Simulation summary

Task: estimate the ωB97X-D3(BJ) result for a gas-phase ligand-exchange intermediate (reactants MoO2Br2 + TiCl4, products MoO2BrCl + TiBrCl3) (singlet, whose only reacting bonds are the old Mo-Br and the new Mo-Cl, off the path).
Answer: titanium–bromine distance for the bond that the reaction forms 3.69 angstrom and Mayer bond order of the Ti–Br bond formed in the reaction 0.00

Task: estimate the ωB97X-D3(BJ) result for the gas-phase insertion TiBr4 + GeH2 → Ti(GeH2Br)Br3.
Answer: length of the first reactant's titanium–bromine bond undergoing reaction 2.30 angstrom, Mayer bond order in reactant 1 of the Ti–Br bond involved in the reaction 1.24 and Hirshfeld charge q_Ti in reactant 1 0.30 e

Task: estimate the ωB97X-D3(BJ) result for the saddle point for the gas-phase TiBr3F + HF → TiBr2F2 + HBr protonolysis reaction (on the singlet surface).
Answer: bond-breaking Ti···Br distance 2.70 angstrom, MBO of the breaking Ti–Br bond 0.59, bond-breaking H···F distance 1.21 angstrom, MBO of the breaking H–F bond 0.36, interatomic distance R(Ti-F) of the incipient bond 1.95 angstrom and Mayer bond order of the incipient Ti···F bond 0.55